First-principles data

Formula & Space group & Case & Functional & Remark & ω$_{max}$(Γ) [1/cm] \\
\hline
Nb2GaC & R3m & - & PET-OMat-S (machine-learned potential) & without LO-TO splitting & 626 \\
BiMgRbCl$_{6}$ & P312 & - & r2SCAN meta-GGA & without LO-TO splitting & 281 \\
silver aluminium selenide (AgAlSe$_{2}$) & P3m1 & - & r2SCAN meta-GGA & without LO-TO splitting & 362 \\
Sb$_{4}$S$_{5}$ & P2$_{1}$ & at 2 GPa & r²SCAN+D3(BJ) & without LO-TO splitting & 361 \\